First-principles data

InGaZnO4 in P2/m, F on O's site next to Li on Zn's site, Ga and Zn ordered in rows, charge 0, on the O site with 1 Zn at 1.98 Å and 3 In at 2.15 to 2.17 Å; DFT-r2SCAN; mean Bader charge per atom for 3 O atoms lying 2.3 Å from the defect center -1.33 e; Bader atomic charge at a single In site (distance to defect centre: 2.9 Å) 1.95 e; mean Bader charge per atom for 2 In atoms lying 3.0 Å from the defect center 1.95 e; Bader atomic charge at a single O site (distance to defect centre: 3.2 Å) -1.32 e; Bader atomic charge at a single Zn site (distance to defect centre: 3.4 Å) 1.33 e; Bader atomic charge at a single O site (distance to defect centre: 3.6 Å) -1.27 e
α-cristobalite SiO₂(101) surface with 4.9 single silanol groups per nm², Zr atom (in C4H13N2OZr; bonded to 2 N and O, and to 2 O of the surface) of the adsorbed product of the step O-Zr(NMe2)3* + H2O → O-Zr(NMe2)2(OH)* + HNMe2 (earlier: Zr(NMe2)4 binds at O-H and loses NMe2 as HNMe2), coverage 0.61 per nm²; r2SCAN on r2SCAN+rVV10 geometries (remark: the product may have lower forms); ground-state partial charge on Zr from Bader analysis 2.51 e; atoms-in-molecules (AIM) charge on Zr with the core vacancy present and its charge counted 2.48 e; screening electrons gained by the adsorbate with the core hole (Bader count, which overstates charge transfer) 0.28
ALD surface step NH₃* + O* → NH₂* + OH* on Mo(110) with 8.0 nm⁻² of preadsorbed O, 1.12 nm² cell; optB88-vdW//rev-vdW-DF2 (remark: not checked against measurements); ΔrE for separately adsorbed species 0.34 eV
Si(111) with a monolayer of Cl (one on each outermost Si atom), etch step (*Si)3SiCl + MeOH(g) → (*Si)3Si(OCH3) + HCl(g) (MeOH replacing Cl), 1.15 nm² cell; HSE06-D3(BJ)//r2SCAN+rVV10 with a CCSD(T) cluster correction (remark: r2SCAN+rVV10 missed its lab check on barriers); E_act (adsorbed reactants → TS) 1.80 eV; saddle-point energy relative to the separated-reactant asymptote 1.61 eV; backward activation energy Ea,b (adsorbed products as reference) 1.75 eV; overall energy barrier (largest increase from any state to a subsequent one, including desorption) 1.80 eV
bare TiN(100), surface Ti atom (bonded to 5 N, and to O and Mo of the adsorbate; 0.1 Å above the adsorbate-free surface's top heavy atom) beside the adsorbed product of the step MoO2Cl2 → MoO2Cl* + Cl*, coverage 0.86 per nm²; r2SCAN+rVV10 (remark: the product may have lower forms); length of the shortest titanium–nitrogen bond 2.11 Å; largest bond length d(Ti–N) 2.25 Å; surface–adsorbate Ti–O bond length 2.01 Å; surface–adsorbate Ti–Mo bond length 2.45 Å
Al(acac)(CH3) adsorbed on Ru(0001), acac: acetylacetonate; rev-vdW-DF2; total net Bader charge summed over the adsorbate atoms -0.09 e; work function shift on adsorption at 1 adsorbate per 1.02 nm² -0.82 eV; highest harmonic vibrational frequency of the adsorbate 3035 cm-1
AlAs in F-43m, coherent twin boundary on (111), a rotation twin, with 10×10²⁰ free holes per cm³; HSE06 on r2SCAN geometries (remark: not checked against measurements; the cell has little or no gap); fault energy per unit area 8.5 mJ/m²
gas-phase electron-impact dissociative ionization e + HCOF → FCO⁺ + H + 2e; B2GP-PLYP-D3(BJ)//ωB97X-D3(BJ) (remark: not checked against measurements); thermochemical threshold Eth(0 K) 13.55 eV